tetragonal CdHg3Te4 [I-42m, #121] by HSE06 -> computed smallest direct gap 0.297 eV
Na2CdI4 [I-42m] by HSE06 -> volume 49 Å³/atom
trigonal Mg2CdHgTe4 [P3m1, #156], (0001) biaxial strain, ε∥ = +2%, ε⊥ = 0 by HSE06 (remark: without LO-TO splitting) -> highest zone-center phonon frequency 254 cm-1
tetragonal Cd3HgTe4 [P-4m2, #115] by PET-OMAD-S (machine-learned potential) -> elastic constant C44 18.36 GPa, Poisson's ratio (Hill average) 0.359, longitudinal speed of sound in a polycrystal 2.992 km/s, transverse speed of sound in a polycrystal 1.404 km/s, elastic Debye temperature 144.7 K